Calculated properties

We ran DFT-PBEsol on the titanium niobium chromium nitride TiNb₂CrN₄ (R3m) and found that its E_f is -1.19 eV/atom. When ReSSe (Cm) is calculated with r2SCAN+D3(BJ), the E_f is -0.34 eV/atom. We ran BEEF-vdW on the calcium cerium oxide CaCe₂O₄ (Fd3̄m) and found that its E_f is -3.26 eV/atom. We ran DFT-PBEsol on Ag₂SnS₂Te (Cmc2₁) and found that its E_f is -0.17 eV/atom. We ran DFT (LDA) on MnAg₂Sn intermetallic (Fm3̄m) and found that its E_f is 0.30 eV/atom. We ran PET-MAD-S 1.6 (machine-learned potential) on U₂W intermetallic (I4/mmm) and found that its E_f is 0.19 eV/atom. When the barium copper silicide BaCu₂Si (Pmmn) is calculated with MACE-MPA-0 (machine-learned potential), the E_f is -0.26 eV/atom. When Nb2Ga (I4/mmm) is calculated with PET-OMAD-S (machine-learned potential), the E_f is -0.17 eV/atom. We ran DFT-r2SCAN on MgBi2O6 (P-31m) and found that its E_f is -1.31 eV/atom. When Al7PAs6 (R3m) is calculated with DFT (LDA) (remark: doubtful: it includes the strain energy of another functional's geometry), the E_f is -0.48 eV/atom. We ran DFT-r2SCAN on Ir7Sn (Fm-3m) and found that its E_f is 0.01 eV/atom. We ran MACE-MPA-0 (machine-learned potential) on Cr₂Pd₃Pt₃ intermetallic (Fmmm) (remark: not the ground state) and found that its E_f is -0.19 eV/atom. When the calcium platinum zinc silicide CaPt₂ZnSi (P4/nmm) is calculated with r2SCAN-L, the E_f is -0.87 eV/atom. When Sr₅BiPO₂ (Cm) is calculated with MACE-MPA-0 (machine-learned potential), the E_f is -1.74 eV/atom. We ran AM05 on SrH2 (P63/mmc) and found that its E_f is -0.61 eV/atom. Experimentally, SrH2 (distorted PbCl2 type, Pnma) has a formation enthalpy of -42.3 kcal/mol. We ran r2SCAN+D3(BJ) on the iron cobalt selenide FeCoSe (P3̄m1) and found that its E_f is -0.10 eV/atom. We ran r2SCAN-L on Ti4CrFe3 (P4/mmm) (remark: doubtful: it includes the strain energy of another functional's geometry) and found that its E_f is -0.24 eV/atom. We ran DFT-r2SCAN on Y₄Au₂InGa intermetallic (R3̄m) and found that its E_f is -0.78 eV/atom. When the scandium indium oxide Sc₃InO (Pm3̄m) is calculated with DFT-HSE06 (remark: doubtful: it includes the strain energy of another functional's geometry), the E_f is -1.53 eV/atom. We ran optB88-vdW on AgGeSeF (P4/nmm) and found that its E_f is -0.85 eV/atom. We ran DFT (LDA) on the niobium tin sulfide NbSn₂S₆ (C2/m) (remark: doubtful: it includes the strain energy of another functional's geometry) and found that its E_f is -0.68 eV/atom. When Ta₅W₄Mo intermetallic (P4/mmm) is calculated with DFT-r2SCAN, the E_f is -0.12 eV/atom. When the tungsten chromium boride W₃CrB₄ (Imm2) is calculated with LAK (remark: doubtful: it includes the strain energy of another functional's geometry), the E_f is -0.27 eV/atom. We ran DFT-r2SCAN on Mn₃Cu₅ intermetallic (P2/m) and found that its E_f is -0.01 eV/atom.